Computed values

r2SCAN run on Ta3W2N5 [#187], neutral tantalum-on-tungsten antisite, 40 atoms/cell finished: average outward displacement of the defect's nearest neighbors = 0.001 Å, largest host-atom relaxation distance = 0.017 Å
r2SCAN+rVV10 run on YGaI4 [#12], neutral iodine vacancy (next to 2 Ga and 1 Y), 36 atoms/cell finished: average outward displacement of the defect's nearest neighbors = -0.002 Å, largest host-atom relaxation distance = 0.419 Å
r2SCAN run on MgAg2MnO4 [#10], neutral silver vacancy (site 1 of 2), 32 atoms/cell finished: average outward displacement of the defect's nearest neighbors = 0.064 Å, largest host-atom relaxation distance = 0.079 Å
r2SCAN run on Ti2Pt9Zn [#123], neutral titanium vacancy, 24 atoms/cell finished: average outward displacement of the defect's nearest neighbors = -0.012 Å, largest host-atom relaxation distance = 0.119 Å
r2SCAN run on Ir5GaAl4 [#123], neutral iridium vacancy (site 1 of 3), 40 atoms/cell finished: average outward displacement of the defect's nearest neighbors = -0.122 Å, largest host-atom relaxation distance = 0.123 Å
r2SCAN run on In4NPAs2 [#111], neutral arsenic vacancy, 32 atoms/cell finished: average outward displacement of the defect's nearest neighbors = -0.300 Å, largest host-atom relaxation distance = 0.486 Å
r2SCAN run on Y2SSe2 [Immm], neutral S-on-Se antisite, 35-atom cell finished: average outward displacement of the defect's nearest neighbors = -0.050 Å, largest host-atom relaxation distance = 0.089 Å
r2SCAN run on MnFeNi2 [P4/mmm], neutral Mn-on-Fe antisite, 32-atom cell finished: average outward displacement of the defect's nearest neighbors = 0.018 Å, largest host-atom relaxation distance = 0.028 Å
r2SCAN run on Ca2Ag3Ga4Al [#115], neutral aluminum-on-calcium antisite, 30 atoms/cell finished: average outward displacement of the defect's nearest neighbors = -0.023 Å, largest host-atom relaxation distance = 0.882 Å
r2SCAN run on Fe2P2O7 [#14], neutral oxygen vacancy (site 1 of 4), 44 atoms/cell finished: average outward displacement of the defect's nearest neighbors = -0.425 Å, largest host-atom relaxation distance = 0.609 Å
r2SCAN run on W3Si5C8 [Cm], neutral Si-on-C antisite (site 4 of 8), 32-atom cell finished: average outward displacement of the defect's nearest neighbors = 0.301 Å, largest host-atom relaxation distance = 0.919 Å
r2SCAN run on Y3Ir2In4 [#174], neutral yttrium vacancy, 27 atoms/cell finished: average outward displacement of the defect's nearest neighbors = -0.090 Å, largest host-atom relaxation distance = 0.334 Å